First-principles data

- reaction SiH3SiH2* → SiH3* + SiH2* on Ni-terminated δ-Ni2Si(100) (axes b < a < c) precovered with 13.4 Si per nm², surface cell area 1.05 nm²: rev-vdW-DF2 (remark: this method missed its lab check on clean surfaces' barriers; the surface itself rearranges; the clean surface was searched harder than the layer; the clean surface's value is doubtful) energy of the transition state less that on the clean surface, both relative to the gas 2.75 eV
- SiH₃CH₃(ads) → CH₃(ads) + SiH₃(ads) on iPr-dad-precovered Co/Si-terminated CoSi(100) (0.6 iPr-dad per nm²), 1.56 nm² cell, iPr-dad: 1,4-diisopropyl-1,4-diazabutadiene: r²SCAN+rVV10//rev-vdW-DF2 (remark: the same calculation in rev-vdW-DF2 missed its lab check on clean surfaces' barriers; the barrier may be too high, as the path starts above the reactants' lowest state; the clean surface was searched harder than the layer; the slab's lower magnetic state isn't used; the clean surface's value is doubtful; the clean surface's cell may differ in width) energy of the transition state less that on the clean surface, both relative to the gas 0.44 eV
- MoCl₄* dissociation into MoCl₃* and Cl* on Si-terminated Mo₃Si(110) with 5.9 preadsorbed I atoms per nm², surface cell area 1.35 nm²: r²SCAN+rVV10//rev-vdW-DF2 (remark: the same calculation in rev-vdW-DF2 missed its lab check on clean surfaces' barriers; it binds differently on the clean surface) energy of the transition state less that on the clean surface, both relative to the gas 3.35 eV
- the reaction Rh(C2H4)2(acac)* → Rh(CH3C(O)CHC(CH2)O)(C2H4)2* + H* on Rh(111) precovered with 6.4 CH3 per nm², 1.57 nm² cell, acac: acetylacetonate: RPBE//rev-vdW-DF2 (remark: the barrier may be too high, as the path starts above the reactants' lowest state; it binds differently on the clean surface) energy of the transition state less that on the clean surface, both relative to the gas 2.18 eV